- amorphous AlN, reaction Al-N + NH3 → Al-NH2 + H-N of one molecule with one Al-N bond, at one 1.86 Å bond picked for a low product, with the attacked Al bonded to 4 N, and the leaving N to 4 Al at angles of 94°, 101° and 139° to the bond: PBE0-D3(BJ) on r2SCAN+rVV10 geometries (remark: a learned potential made the glass; the attacked bond doesn't fully break) calculated gamma-point energy gap of the simulation cell at the TS geometry 4.77 eV, calculated cell bandgap at the Γ point after the reaction 4.78 eV
- amorphous phase of MgSiO₃, reaction Mg-O + H2O → Mg-OH + H-O of one molecule with one Mg-O bond, at one 2.35 Å bond picked as typical, with the attacked Mg bonded to 6 O, and the leaving O to 1 Si and 3 Mg at angles of 79°, 113° and 126° to the bond: PBE0-D3(BJ) on r2SCAN+rVV10 geometries (remark: a learned potential made the glass) calculated Γ-point band gap of the cell before the molecule is introduced 6.43 eV